Calculated properties

| Formula | System | Functional | Remark | net Ru gain per ALD cycle at a substrate temperature of 100 °C [atoms/nm²] |
|---|---|---|---|---|
| ruthenium thermal ALD on the Ru(10-15) surface by alternating Ru(CHD)(CO)3 and NH3 pulses | doses: 10 Pa for 2 s then 100 Pa for 10 s, with 5 s purges, chd: 1,3-cyclohexadiene | a mean-field microkinetic model on rev-vdW-DF2 (worse than guessing on published processes) | this model missed its lab check; every site acts as a step edge in the model; the precursor already loosens a ligand as it lands; the model has no sink for the precursor's carbon, so any that stays limits growth; no growth of Ru, with solid C favoured; that may be false, as this functional puts deposition too far uphill | 0.013 |